Zr3IrRhAuZn3 (P3) was studied in HSE06, where its electronic DOS in a window of about ±0.4 eV centered on the Fermi energy equals 0.494 states/eV per atom. Within rev-vdW-DF2, a neutral Hf-on-Ti antisite in HfTiN2 (R-3m) (28-atom cell) is found to have an electronic DOS in a window of about ±0.4 eV centered on the Fermi energy of 0.374 states/eV per atom. Within r2SCAN, TiCr (P63/mmc) is found to have an electronic DOS in a window of about ±0.4 eV centered on the Fermi energy of 1.277 states/eV per atom. Within LDA, B2CV6 (R-3) is found to have an electronic DOS in a window of about ±0.4 eV centered on the Fermi energy of 0.806 states/eV per atom.